missing oxygen atom in the amorphous InGaZnO₄ network (sample #8, 168 atoms) was studied in HISS (remark: a learned potential made the glass; not checked against measurements; corrected for the glass's own relaxation; a lower path may be missing), where its long-range migration barrier from the lowest-energy site, charge state +2 equals 1.89 eV.
HfCl4 adsorbed on a full inhibitor layer of pyridine (bound by pyridine → C5H4N* + ½ H2; 4.7 per nm²), less one molecule per cell, on clean (110) surface of tungsten (1.48 nm² periodic slab model) was studied in transition-state theory on r2SCAN+rVV10 (remark: not checked against measurements; the inhibitors move aside, over an unknown barrier; with estimated vibrations), where its Arrhenius activation energy of molecular desorption at 250 °C equals 2.96 eV, its base-10 logarithm of the Arrhenius A factor for non-dissociative desorption in s⁻¹ at 250 °C equals 18.3, its log10 k_des (k_des in s⁻¹) for desorption of the intact molecule at 150 °C equals -16.9, its log10 k_des (k_des in s⁻¹) for desorption of the intact molecule at 250 °C equals -10.2 and its log10 k_des (k_des in s⁻¹) for desorption of the intact molecule at 350 °C equals -5.6.
Within DFT (r2SCAN), an In atom (with a share of the trapped electrons; neighbours O at 2.07, 2.22, 2.23 and 2.34 Å; H at 1.70 Å; nearest metal Ga at 2.88 Å; 1.7 Å from the defect) at an O vacancy holding one H (charge -1; as H on metal; the missing O was bonded to 4 In; nearest metals Ga at 1.6 Å, In at 2.2 Å, In at 2.3 Å, In at 2.6 Å and In at 3.7 Å) in amorphous In-Ga-O with In:Ga = 3:1 (remark: such values missed their lab check, which had only other elements; a learned potential made the glass; it may ionize in a larger cell; metals trap two of the electrons, and in HSE06 such forms are almost never as stable as charge +1) is found to have a ¹¹⁵In quadrupole coupling C_Q (eQV_zz/h) of -502 MHz and an asymmetry parameter of the nuclear quadrupole interaction of 0.45.
Within RPBE + harmonic transition-state theory on rescaled r2SCAN geometries and vibrations, Bᵢ migration in cubic ruthenium aluminide (space group Pm3̄m) (P_B₂H₆ = P_H₂ = 1 bar, hypothetical dilute solution with compound formation suppressed) (remark: not checked against measurements; beyond the dilute limit, so only a formal value) is found to have a log₁₀[Φ/(atoms m⁻¹ s⁻¹)] at 400 °C of 12.7 and a log₁₀[Φ/(atoms m⁻¹ s⁻¹)] at 800 °C of 18.7.
Within r2SCAN+rVV10//rev-vdW-DF2, the splitting of surface-bound Ta(HBr)(NH)Br₂ into surface-bound Ta(NH)Br₂ and HBr on the nitrogen-terminated (101̄1) face of the epsilon phase of TaN (remark: this method puts whole depositions too far uphill) is found to have a reaction energy relative to isolated adsorbed species, without coadsorbate interactions of -0.61 eV.
Within DFT (r2SCAN), an O atom (bonded to 3 In and 1 Zn; 3.74 Å from the defect) at an O vacancy holding one H (charge +1; as H on metal; the missing O was bonded to 3 In; nearest metals In at 2.1 Å, In at 2.3 Å, In at 2.6 Å, In at 2.9 Å and In at 3.3 Å) in amorphous indium gallium zinc oxide with an atomic ratio of In:Ga:Zn = 5:1:6 (remark: such values missed their lab check; a learned potential made the glass; the sign means little, as η is near 1) is found to have a ¹⁷O quadrupolar coupling constant C_Q of 1.99 MHz and an asymmetry parameter of the nuclear quadrupole interaction of 0.98.
Within r2SCAN+rVV10//rev-vdW-DF2, the decomposition SiF₃I* → SiF₂I* + F* over Ni-terminated δ-Ni₂Si(100), indexed with b < a < c (remark: not checked against measurements; a bond is so stretched that an adsorbate may be little more than its pieces) is found to have a reaction energy relative to isolated adsorbed species, without coadsorbate interactions of -0.77 eV.
the reaction Mo((CH3)3CN)2(N(CH3)2)2* → Mo((CH3)3CN)2(N(CH3)2)* + N(CH3)2* on Mo(110) precovered with 9.1 NH per nm² (periodic surface cell of 1.75 square nanometres) was studied in harmonic transition-state theory on rev-vdW-DF2 (remark: this method missed its lab check on clean surfaces' barriers; it may split as it lands; the layer rearranges into a higher form than its reference, and a lower one may exist; may be too fast, as any rise to the separated fragments isn't counted), where its decadic logarithm of the forward rate coefficient in s⁻¹ at 200 °C equals -2.5, its decadic logarithm of the forward rate coefficient in s⁻¹ at 300 °C equals -1.0 and its decadic logarithm of the forward rate coefficient in s⁻¹ at 400 °C equals 0.1.